Simulation summary

Cs6RbKCu4P4 [Cm] was studied in DFT (LDA), where its electron effective mass m* equals 0.38 m0. trirutile copper(II) tantalate was studied in PBEsol+U, where its magnetic moment equals 0.11 μB/atom. Within SevenNet-0 (machine-learned potential), Ti10FeCo [I4/mmm] (remark: without LO-TO splitting) is found to have a highest Γ-point phonon frequency of 218 cm^-1. Within DFT-PBEsol, GeSi2O6 [C222] ((001) in-plane biaxial strain of +1.6%) (remark: doubtful) is found to have a harmonic mean of the directional hole effective masses of 2.768 m0.